Computed values

Q: What does PBEsol give for C15 NbCr2 (space group Fd-3m) (+2.4% uniaxial strain along [110]) (remark: without LO-TO splitting)?
A: The highest Γ-point phonon frequency is 411 1/cm.